Simulation summary

Within r2SCAN, Ni4RuCo3Si4 [P-1] (+2% biaxial strain in the (100) plane) is found to have a density of states within about 0.4 eV of the Fermi level of 0.792 states/eV per atom, an energy relative to the unstrained cell of 9.599 meV/atom and a mean in-plane stress, positive in tension of 6.969 GPa.
Within HSE06, Pd7Ta6 [R-3m] is found to have a density of states within about 0.4 eV of the Fermi level of 0.742 states/eV per atom.
Cu2GeTe3 [Cc] was studied in PBEsol, where its density of states within about 0.4 eV of the Fermi level equals 0.260 states/eV per atom and its energy relative to the Imm2 order equals 2.842 meV/atom.
SnCuAgTe3 [P2_1/m] was studied in r2SCAN, where its density of states within about 0.4 eV of the Fermi level equals 0.444 states/eV per atom.
Pt3NbS3Se5 [P3m1] was studied in optB86b-vdW, where its density of states within about 0.4 eV of the Fermi level equals 0.316 states/eV per atom.
Au8In2Bi [P-1] (+1.6% biaxial strain in the (100) plane) was studied in r2SCAN, where its density of states within about 0.4 eV of the Fermi level equals 0.311 states/eV per atom.
Al5Ni2PtCo2 [I4mm] was studied in r2SCAN, where its density of states within about 0.4 eV of the Fermi level equals 0.317 states/eV per atom, its spin polarisation near the Fermi level equals 5.83 %, its largest spin moment on one atom equals 1.015 μB and its energy relative to the P4mm order with 9% unlike pairs equals -11.77 meV/atom.
Within r2SCAN+D3(BJ), WNbS2Se2 [Pm] (+1.6% biaxial strain in the (001) plane) is found to have a density of states within about 0.4 eV of the Fermi level of 0.343 states/eV per atom, an energy relative to the unstrained cell of 7.392 meV/atom and a mean in-plane stress, positive in tension of 3.768 GPa.